r²SCAN + one-dimensional multiphonon theory with HSE06 coupling predicts that the Sn–vacancy complex (Sn_{Ga}–Vac_{Ga}) in IGZO (P2/m, monoclinic) (ordered cations, spin moment of 2 μB in the 0 charge state and 1 μB in the -1 charge state) (remark: one charge is never the lowest (negative U); the spin is unsure; such values missed their lab check badly, and real capture can be far faster) has an electron capture cross-section σ_n at room temperature via direct multiphonon emission, defect charge q = 0 before capture of 1.3e-21 cm². r²SCAN+rVV10 gives the reaction Ge-Ge + H2S → Ge-SH + H-Ge of one molecule with one Ge-Ge bond in amorphous GeSe (at one 2.5 Å bond picked for a low product and as typical, with the attacked Ge bonded to 3 Se and 1 Ge, and the leaving Ge to 4 Ge at angles of 82°, 107° and 112° to the bond, in the product) (remark: a learned potential made the glass) a net atomic charge on the attacked Ge (Bader) of 1.08 e, a Bader charge on the leaving Ge atom of 0.37 e, a net atomic charge of the molecule's S from Bader analysis of -0.44 e and a QTAIM charge of the transferred H atom of -0.30 e. r²SCAN+rVV10 gives the reaction Al(CH3)2* → AlCH3* + CH3* (decomposition of an adsorbed fragment; the group's CH3 moves to a surface Ga atom that is two bonds from its site, and its Al atom bonds to a surface As atom that is bonded to its site) at a threefold atom at the trench's edge and the dimer atom that it bears (Ga-CH3 and As-Al(CH3)2) on otherwise clean GaAs(001)-β2(2×4) surface (surface cell area 2.55 nm²) (remark: not checked against measurements; the surface rearranged as it relaxed) an energy of reaction of 0.53 eV. HSE06 ΔSCF on r²SCAN+rVV10 geometries gives a surface Al atom (bonded to 3 N, and to F of the adsorbate; 0.1 Å above the adsorbate-free surface's top heavy atom) beside reacted hexafluoroacetylacetone (enol) (split into C5H2F5O2 (on Al and N) and F (on Al)) on AlN(10-10) (clean surface) (coverage 1.08 × 10¹⁴ cm⁻²) (remark: its lab check passed, but had no case like this; other products may be lower) a ΔE_B(Al 2p3/2) relative to the substrate line of -0.05 eV. HSE06 ΔSCF predicts that an N atom (bonded to 3 Si at 1.68 to 1.72 Å; 3.4 Å from the defect's centre; 3.8 Å into the amorphous Si3N4 from the other interface) at interstitial H (charge +1; 4.2 Å into the amorphous Si3N4 from the interface) in a stack of Si3N4 on Si(001) (remark: atoms' shifts narrowly missed their lab check; one small model of the interface) has a N 1s CLS vs. mean BE inside defect-free a-Si3N4 of 0.33 eV. PBEsol ΔSCF on r²SCAN+rVV10 geometries gives a surface O atom (bonded to 2 H and Hf; donating an H bond to O; 0.1 Å above the adsorbate-free surface's top heavy atom) beside intact adsorbed SnCl4 on hydroxylated monoclinic HfO2(-111), with 2.3 terminal OH and 2.3 bridging OH per nm² (coverage 0.76 per nm²) (remark: its lab check passed, but had no case like this; a bond of the surface opens) an O 1s core ionization energy (relative to the vacuum level of the surface with no adsorbate, calibrated using one experimental peak) of 538.68 eV and a ΔE_B(O 1s) relative to the substrate line of 3.33 eV. HSE06 gives Te on Si's site next to interstitial F in diamond cubic Si (Fd-3m) (charge 0, spin 1/2, about C3v symmetry) (remark: the cell is far too small for this state; sensitive to the k-mesh) a total fluorine spin population of 0.00 electrons, a total silicon spin population of 0.97 electrons and a total tellurium spin population of 0.03 electrons. HSE06 predicts that the Al–O complex (Al_{Si}–O_{N}) in beta-silicon nitride (on N bonded to 3 Si at 1.73 Å on average, magnetization 0 μB per cell at charge 0 and 1 μB per cell at charge -1) (remark: one charge is never the lowest (negative U)) has a (0/1−) thermodynamic transition level above the valence band edge of 5.30 eV and a (0/1−) thermodynamic transition level below the conduction band edge of 0.46 eV.